Task: estimate the r2SCAN+rVV10 result for PdIn6Sb2 (space group P-62m, no. 189).
Answer: Pd 4d contribution to N(EF) in states per eV per Pd atom 0.17, In 5s contribution to N(EF) in states per eV per In atom 0.15, In 5p contribution to N(EF) in states per eV per In atom 0.21, Sb 5s contribution to N(EF) in states per eV per Sb atom 0.062 and Sb 5p contribution to N(EF) in states per eV per Sb atom 0.30

Q: What does r2SCAN+rVV10 give for Ba2OSe (space group I-42d, no. 122)?
A: The CBM effective mass is 0.33 m_0.

Task: estimate the r2SCAN+rVV10 shifted to the HSE06 gap result for CuC3NH4I (space group P-1, no. 2).
Answer: computed absorption onset energy minus bandgap 0.37 eV, photon energy at which the direct absorption coefficient reaches 10 μm⁻¹ 2.89 eV, direct contribution to the absorption coefficient at 589 nm 0.00 per μm and ideal PCE at 0.5 μm absorber thickness (direct transitions only) 11.4 %

Q: What does r2SCAN give for Gd2ZnO4 (space group C2/m, no. 12)?
A: The logarithmic derivative of the magnetic moment with respect to volume is 0.02 and the bulk modulus under hydrostatic loading is 119 GPa.

Task: estimate the r2SCAN result for tau7-Fe2Al3Si3.
Answer: average QTAIM atomic volume of Fe 17.4 Å^3, average QTAIM atomic volume of Al 6.2 Å^3 and average QTAIM atomic volume of Si 16.8 Å^3

Task: estimate the r2SCAN result for Ti4Ir2Pd3 (space group C2/m, no. 12).
Answer: modulus of rigidity (G) 50.5 GPa, Young's modulus of elasticity 139 GPa, lateral contraction ratio ν 0.38, volumetric mass density 10.9 g/cm3, bulk modulus under hydrostatic loading 191 GPa and universal elastic anisotropy (AU) 2.5

Q: What does r2SCAN+rVV10 give for KNaMgTe2 (space group I-4m2)?
A: The CBM effective mass is 0.24 m_0.

Q: What does r2SCAN give for Mg3Ga4Al4 (space group Immm, no. 71)?
A: The modulus of rigidity (G) is 11.9 GPa, the Young's modulus of elasticity is 33.7 GPa, the lateral contraction ratio ν is 0.41, the volumetric mass density is 3.74 g/cm3, the bulk modulus under hydrostatic loading is 63.4 GPa and the universal elastic anisotropy (AU) is 2.4.

Q: What does r2SCAN give for La2MgIn8 (space group P4/mmm, no. 123)?
A: The average net Bader charge per La atom is 1.25 e, the average net Bader charge per Mg atom is 1.50 e and the average net Bader charge per In atom is -0.50 e.

Task: estimate the r2SCAN+rVV10 result for CdI2-type GeI2 (space group P-3m1).
Answer: electron density-of-states effective mass 0.42 m_0, effective DOS Nc (T = 300 K) 6.9e+18 per cm³, ΔE to next CB 0.39 eV, effective mass of holes 1.1 m_0, density of states effective mass of holes 5.0 m_0 and 300 K effective density of valence-band states NV 2.8e+20 per cm³

Q: What does r2SCAN+rVV10 give for Rb4Al2S5 (space group Pna2_1, no. 33)?
A: The incompressibility is 26 GPa.

Task: estimate the r2SCAN+rVV10 result for C8H26Br6O4S4Te (space group P-1, no. 2).
Answer: average QTAIM atomic volume of C 11.1 Å^3, average QTAIM atomic volume of H 5.7 Å^3, average QTAIM atomic volume of O 17.9 Å^3, average QTAIM atomic volume of Te 19.5 Å^3, average QTAIM atomic volume of S 16.8 Å^3 and average QTAIM atomic volume of Br 37.6 Å^3